DFT (r2SCAN) run on Pt₂RuLa₅ (C2/m, #12) finished: electrons per atom (filled shells, La 5d) = 2.0, band centre from the Fermi level (filled shells, La 5d) = -2.06 eV, electrons per atom (filled shells, La 4f) = 0.2, band centre from the Fermi level (filled shells, La 4f) = -2.13 eV, electrons per atom (filled shells, Ru 4d) = 7.4, band centre from the Fermi level (filled shells, Ru 4d) = -2.06 eV
r²SCAN+U run on CrPO₄F (P1̄, #2) finished: net moment = 0.3 μB per atom
r²SCAN+rVV10 run on C₁₉H₁₆FN₃O (P1̄, #2) finished: volume = 9 Å³ per atom
DFT (r2SCAN) run on BaRhV2O8 (P-3) finished: electron density of states mass = 18 m_e, effective density of conduction states at 300 K = 1.9e+21 per cm³, distance to the next conduction band of its spin = 1.75 eV, hole mass = 7.2 m_e, hole density of states mass = 13 m_e, effective density of valence states at 300 K = 1.2e+21 per cm³
r²SCAN+U run on SrMo(PO4)2 (P-1) finished: hole mass (at 2° from a) = 14 m_e
DFT (r2SCAN) run on V₅Si (Cmmm, #65) finished: reflectance (450 nm) = 55 %, reflectance (550 nm) = 52 %, reflectance (633 nm) = 53 %, reflectance (650 nm) = 53 %
DFT (r2SCAN) run on IrPtZnO₆ (P3̄1c, #163) finished: hole mass (in the ab plane) = 4.7 m_e, hole mass (along c) = 3.8 m_e
DFT (r2SCAN) run on K (Im-3m) finished: plasma frequency = 4.22 eV, rms Fermi velocity = 8.32 ×10⁵ m/s, resistivity times mean free path = 22.9 ×10⁻¹⁶ Ω m² [measured: plasma energy 3.72 eV (bcc, optical)]
DFT (r2SCAN) run on Ti5FeRu4 (P4/mmm) finished: log moment slope with log volume = 4.93, hydrostatic bulk modulus = 212 GPa
DFT (r2SCAN) run on Ir₃YB₄ (P6₃/m, #176) finished: mean Bader charge (Y) = 1.76 e, mean Bader charge (Ir) = -0.59 e, mean Bader charge (B) = 0.00 e
DFT (r2SCAN) run on Bi₂Au₃Pd₂ (P1̄, #2) (remark: metallic, and in good metals electrons carry most of the heat) finished: bulk over shear modulus = 5.38, longitudinal sound speed = 2.89 km/s, transverse sound speed = 1.12 km/s, mean sound speed = 1.27 km/s, Debye temperature = 138 K, minimum lattice thermal conductivity = 0.38 W/(m K)
DFT (r2SCAN) run on W₃SnRb₂O₁₂ (C2, #5) finished: volume = 16 Å³ per atom
r²SCAN+rVV10 shifted to the HSE06 gap run on Ga₂GeSe₆ (C2/c, #15) finished: refractive index at long wavelengths = 2.51, electronic permittivity = 6.28, refractive index at 589 nm = 2.74, birefringence at long wavelengths = 0.274, birefringence at 589 nm = 0.353, onset of direct absorption at 1 per μm = 2.43 eV
DFT (r2SCAN) run on InAuAg₄ (C2/m, #12) finished: resistivity times mean free path along worst axis = 10.7 ×10⁻¹⁶ Ω m²
DFT (r2SCAN) run on PuBa₂LiO₆ (Fm3̄m, #225) finished: net moment = 0.0 μB per atom
DFT (r2SCAN) run on Zr₈NS₂ (C2/m, #12) finished: volume = 19 Å³ per atom
r²SCAN+rVV10 run on RbAgB2Br8 (R-3) finished: energy of formation = -0.8 eV per atom
DFT (r2SCAN) run on Ga₂AgMg₂ (C2/m, #12) finished: interband ε2 (3 eV) = 13, interband ε2 (5 eV) = 2.8
r²SCAN+rVV10 run on TaTi₂S₆ (P3̄1m, #162) finished: mean Bader basin volume (Ti) = 8.8 Å³, mean Bader basin volume (Ta) = 11.8 Å³, mean Bader basin volume (S) = 24.1 Å³
DFT (r2SCAN) run on CaVO(AsO4) (P21) finished: electrons per atom (filled shells, O 2p) = 5.0, band centre from the valence band top (filled shells, O 2p) = -5.68 eV
r²SCAN+rVV10 run on PuPa₂K₂Se₆ (C2/m, #12) finished: net moment = 0.7 μB per atom
DFT (r2SCAN) run on La3Ag2Ga3 (Cmcm) finished: reflectance (450 nm) = 50 %, reflectance (550 nm) = 55 %, reflectance (633 nm) = 54 %, reflectance (650 nm) = 54 %
DFT (r2SCAN) run on Ta₈NiC₄S₈ (R3̄m, #166) finished: resistivity times mean free path along worst axis = 166 ×10⁻¹⁶ Ω m², spin polarisation of current = 9 %
DFT (r2SCAN) run on Cu₂CeBa₂S₅ (C2/m, #12) finished: hole mass (along b) = 0.83 m_e, hole mass (at 3° from a) = 1.8 m_e, hole mass (at 3° from the normal to the ab plane) = 15 m_e